Computed values

[PET-OMAD-S (machine-learned potential)] InAl₅As₃Sb₃ (P3m1), (112̄0) plane strained biaxially by -1.5%: total energy per atom referenced to zero strain = 4.240 meV atom⁻¹, mean in-plane normal stress in the tension-positive convention = -1.701 GPa
[BKS (force field)] α-cristobalite SiO₂ (P4₁2₁2), (100) plane strained biaxially by +2%: total energy per atom referenced to zero strain = 1.682 meV atom⁻¹, mean in-plane normal stress in the tension-positive convention = 0.954 GPa
[DFT-PBEsol] Hg₂STe (P4̄m2), (001) plane strained biaxially by +1%: total energy per atom referenced to zero strain = 0.745 meV atom⁻¹, mean in-plane normal stress in the tension-positive convention = 0.409 GPa
[DFT (r2SCAN)] LiCd₂GaS₄ (I4̄2m), (001) plane strained biaxially by +3%: total energy per atom referenced to zero strain = 5.356 meV atom⁻¹, mean in-plane normal stress in the tension-positive convention = 1.224 GPa
[DFT (r2SCAN)] YAlN2 (P3m1), -3% uniaxial strain along [1-100]: total energy per atom referenced to zero strain = 5.754 meV atom⁻¹, uniaxial stress (tension positive) = -4.135 GPa
[hybrid DFT (HSE06)] Si₆GeCSn₄ (C2), (001) plane strained biaxially by -1.2%: total energy per atom referenced to zero strain = 3.091 meV atom⁻¹, mean in-plane normal stress in the tension-positive convention = -1.810 GPa
[PET-MAD-S 1.6 (machine-learned potential)] Ga₃Al₂AsSb₄ (R3m), -2.4% strain applied along the [0001] axis: total energy per atom referenced to zero strain = 4.998 meV atom⁻¹, uniaxial stress (tension positive) = -2.347 GPa
[rVV10] 1T-SnSe₂, applied [112̄0]–[11̄00] shear of +1.5%: total energy per atom referenced to zero strain = 0.607 meV atom⁻¹, shear stress = 0.480 GPa
[DFT (r2SCAN)] K2SnSe3 (P-1), -1.5% biaxial strain in the (001) plane, other dimensions held: total energy per atom referenced to zero strain = 1.838 meV atom⁻¹, mean in-plane normal stress in the tension-positive convention = -0.599 GPa
[DFT (r2SCAN)] Pb3Sn3Se2Te4 (C2/m), +3% biaxial strain in the (010) plane, other dimensions held: total energy per atom referenced to zero strain = 13.33 meV atom⁻¹, mean in-plane normal stress in the tension-positive convention = 2.004 GPa
[r²SCAN+D3(BJ)] trigonal Se, (0001)-plane biaxial strain: -3%, cell clamped out of plane: total energy per atom referenced to zero strain = 5.425 meV atom⁻¹, mean in-plane normal stress in the tension-positive convention = -1.081 GPa
[PET-OMat-S+D3(BJ) (machine-learned potential)] MgZn₂O₃ (P3m1), (0001)-plane biaxial strain: +4.5%, cell clamped out of plane: total energy per atom referenced to zero strain = 42.87 meV atom⁻¹, mean in-plane normal stress in the tension-positive convention = 11.55 GPa
[DFT-PBEsol] MgZnO₂ (R3m), (101̄0) plane strained biaxially by +3.6%: total energy per atom referenced to zero strain = 16.37 meV atom⁻¹, mean in-plane normal stress in the tension-positive convention = 6.379 GPa
[WC] BaCaS₂ (R3̄m), (0001)-plane biaxial strain: +1.6%, cell clamped out of plane: total energy per atom referenced to zero strain = 5.043 meV atom⁻¹, mean in-plane normal stress in the tension-positive convention = 1.793 GPa
[MACE-MPA-0+D3(BJ) (machine-learned potential)] 2H-WS₂, +2% strain applied along the [11̄00] axis: total energy per atom referenced to zero strain = 5.357 meV atom⁻¹, uniaxial stress (tension positive) = 4.713 GPa
[Stillinger-Weber (force field)] ZnSe, uniaxial [001] strain of +3%, laterally clamped: total energy per atom referenced to zero strain = 6.008 meV atom⁻¹, uniaxial stress (tension positive) = 2.852 GPa
[MS-B86bl] CsCuC₂ (P4₂/mmc), uniaxial [110] strain of +1.5%, laterally clamped: total energy per atom referenced to zero strain = 1.282 meV atom⁻¹, uniaxial stress (tension positive) = 1.056 GPa
[DFT-PBEsol] CaMgPH (R3̄m), (112̄0) plane strained biaxially by -1%: total energy per atom referenced to zero strain = 1.213 meV atom⁻¹, mean in-plane normal stress in the tension-positive convention = -1.092 GPa
[rigid-ion Morse (force field)] ScAlO3 (P21/m), -3% biaxial strain in the (100) plane: total energy per atom referenced to zero strain = 17.64 meV atom⁻¹, mean in-plane normal stress in the tension-positive convention = -8.308 GPa
[MACE-MPA-0 (machine-learned potential)] 10H-ZnS (P63mc), +0.75% biaxial strain in the (11-20) plane: total energy per atom referenced to zero strain = 0.875 meV atom⁻¹, mean in-plane normal stress in the tension-positive convention = 0.927 GPa
[DFT (LDA)] cubic CaSiO₃ perovskite (Pm3̄m), (110) plane strained biaxially by +3%: total energy per atom referenced to zero strain = 25.93 meV atom⁻¹, mean in-plane normal stress in the tension-positive convention = 15.17 GPa
[PBEsol+D3(BJ)] cadmoselite (CdSe), (112̄0) plane strained biaxially by -1.5%: total energy per atom referenced to zero strain = 2.566 meV atom⁻¹, mean in-plane normal stress in the tension-positive convention = -0.919 GPa
[DFT (r2SCAN)] BaSrCa₂Sb₂O (I4mm), (001) plane strained biaxially by -1.2%: total energy per atom referenced to zero strain = 2.882 meV atom⁻¹, mean in-plane normal stress in the tension-positive convention = -1.338 GPa
[DFT-PBEsol] Ca₂LaTaO₆ (C2/m), applied [100]–[010] shear of +3.38%: total energy per atom referenced to zero strain = 1.001 meV atom⁻¹, shear stress = 0.672 GPa